rock-salt SrO (space group Fm-3m), (110) surface, 7.2 Å film / DFT-LDA / average nearest-neighbour interatomic distance 2.354 Å / z$_{max}$ − z$_{min}$ of the slab's atomic positions 5.250 Å / smallest interatomic separation 2.346 Å
hexagonal BiIn$_{2}$(11$\bar{2}$0) slab (space group P6$_{3}$/mmc), thickness t = 10.8 Å / DFT (PBEsol) / average nearest-neighbour interatomic distance 3.174 Å / z$_{max}$ − z$_{min}$ of the slab's atomic positions 8.281 Å / smallest interatomic separation 3.072 Å
hexagonal C$_{2}$MoTa(11$\bar{2}$0) slab (space group P$\bar{6}$m2), thickness t = 8.9 Å / DFT (PBEsol) / average nearest-neighbour interatomic distance 2.110 Å / z$_{max}$ − z$_{min}$ of the slab's atomic positions 7.250 Å / smallest interatomic separation 1.990 Å
monoclinic C$_{6}$Hf$_{5}$Nb(0 1 0) slab (space group C2/m), thickness t = 9.8 Å / DFT (PBE) / average nearest-neighbour interatomic distance 2.187 Å / z$_{max}$ − z$_{min}$ of the slab's atomic positions 7.937 Å / smallest interatomic separation 2.116 Å